When polar o-HfO₂ co-doped on the cation sublattice with Lu (12.5%) and Ta (12.5%) (stress-free, one quasi-random Hf24Lu4Ta4O64 cell, uniform polarization reversal with the polar and spacer layers swapping roles) is calculated with PBEsol (remark: not checked against measurements; another path to the same state is lower), the ferroelectric switching energy barrier is 72.4 meV per formula unit.
When polar orthorhombic (Pca21) ZrO₂ with Ca on 3.12% of the cation sites and compensating vacancies on 1.56% of the O sites ((111) film at +2% biaxial strain, one quasi-random Zr31CaO63 cell, uniform polarization reversal with oxygen crossing the cation planes, through Pbcm) is calculated with r2SCAN+rVV10 (remark: not checked against measurements), the ferroelectric switching energy barrier is 141.9 meV per formula unit, the ΔE between final and initial polarization states, E_final − E_initial, with dopants kept on their original sites is -1.0 meV per formula unit, the c-axis spontaneous polarization, half the polarization change on switching is 69.5 μC cm⁻² and the spontaneous polarisation normal to the film surface, P_s,⊥ is 39.5 μC cm⁻².
When polar orthorhombic (Pca21) HfO₂ with Pb on 6.25% of the cation sites and compensating vacancies on 3.12% of the O sites (stress-free, one quasi-random Hf30Pb2O62 cell, uniform polarization reversal with the polar and spacer layers swapping roles) is calculated with HSE06 on r2SCAN+rVV10 geometries (remark: not checked against measurements), the ferroelectric switching energy barrier is 73.6 meV per formula unit.
When polar orthorhombic (Pca21) HfO₂ with Al on 6.25% of the cation sites and compensating vacancies on 1.56% of the O sites ((111) film at +1% biaxial strain, one quasi-random Hf30Al2O63 cell, lowest unconstrained path found for polarization reversal in 32 formula units) is calculated with PBEsol (remark: not checked against measurements), the ferroelectric switching energy barrier is 42.0 meV per formula unit.